First-principles data

formula  symmetry  functional  incompressibility [GPa]
Zr4Ti2VBi  Amm2  DFT-PBEsol  106